First-principles data

| Compound | Space group | Functional | Remark | Electronic contribution to the Pockels coefficient r33 [pm/V] | Electronic contribution to the Pockels coefficient r22 [pm/V] | Electronic contribution to the Pockels coefficient r51 [pm/V] | Electronic contribution to the Pockels coefficient r13 [pm/V] |
|---|---|---|---|---|---|---|---|
| MoWSeS3 | P3m1, no. 156 | r2SCAN and r2SCAN+rVV10 | signs depend on the cell's orientation | -0.19 | 0.06 | -0.06 | -0.03 |